Simulation summary

Calculations on the vanadium molybdenum silicide V3MoSi2 (Fmm2) with PBEsol yield a calculated bandgap energy of 0.00 eV.
Calculations on the Zr-Al-Ga compound ZrAl2Ga (I4/mmm) with HSE06 yield an incompressibility of 110 GPa.
Calculations on Hg2Mg2Te3Se (Cm) with r2SCANh (remark: doubtful: it includes the strain energy of another functional's geometry) yield an E_mix (ref. MgHgSe2 and MgHgTe2, both Cm) of -10.07 meV per atom.
With PBEsol, we obtain for the cesium strontium thallium iodide CsSrTlI6 (P312) (on the lattice of CsSrInI6) a calculated min. direct gap of 1.081 eV.